DFT results

freestanding (210)-oriented antipolar Pbca HfO$_{2}$ thin film with a thickness of 8 cation layers, indexed on a 10.0 × 5.2 × 5.0 Å cell, bare by r2SCAN+rVV10 (remark: not checked against measurements) => separation of cation layers 1 and 2 (layer 1 outermost, mean of the two faces) 1.272 Å, separation of cation layers 2 and 3 (layer 1 outermost, mean of the two faces) 2.228 Å, separation of cation layers 3 and 4 (layer 1 outermost, mean of the two faces) 1.466 Å, separation of cation layers 4 and 5 (layer 1 outermost, mean of the two faces) 2.116 Å
freestanding (100)-oriented antipolar Pbca ZrO$_{2}$ thin film with a thickness of 3 cation layers, indexed on a 10.1 × 5.3 × 5.1 Å cell, bare by r2SCAN+rVV10 (remark: not checked against measurements; it may have no barrier to the lower form; only metastable) => separation of cation layers 1 and 2 (layer 1 at the face with the higher vacuum level) 2.657 Å, separation of cation layers 2 and 3 (layer 1 at the face with the higher vacuum level) 2.326 Å